C substituting for Se in Y5NiSe4 (yttrium nickel selenide) (I4/m) (1 in every 12 substituted) was studied in HSE06, where its substitutional energy equals 3.27 eV.